Simulation summary

crystal & space group & case & theory & remark & result \\
\hline
monoclinic Mg$_{2}$SrWO$_{6}$ & C2/m & - & r2SCAN & - & formation enthalpy -2.74 eV per atom \\
MgBeSbH & P3m1 & - & LDA & - & electronic density of states near the Fermi level (within about 0.2 eV) 0.136 states/eV per atom \\
rhombohedral Pb$_{2}$CdSnSe$_{4}$ & R3m & - & r2SCAN & - & formation enthalpy -0.60 eV per atom \\
tetragonal Ti$_{2}$Ag & I4/mmm & under uniaxial strain of +2% in the [100] direction, other dimensions fixed & r2SCAN & without LO-TO splitting & maximum zone-center phonon frequency (no LO-TO splitting) 289 cm⁻¹ \\